DFT results

[r²SCAN] Ba2SiOSe3 in P21/m: average electron effective mass = 0.76 mₑ
[r²SCAN] CuLa3SiS7 in P63: average electron effective mass = 0.88 mₑ
[TASK] InS in P63/mmc, at 2 GPa: average electron effective mass = 0.23 mₑ; vs experimental value: InS (orthorhombic, Pnnm) at ambient pressure: electron mass 0.4 m_e
[r2SCAN+D3(BJ)-ATM] C6H12Se2 in P-1, at 1 GPa: average electron effective mass = 2.34 mₑ